Calculated properties

formula & space group & method & remark & net magnetic moment μ [μB per atom] \\
\hline
MnFe2PdPt2 & P4mm & r2SCAN-L & not the ground state & 1.85 \\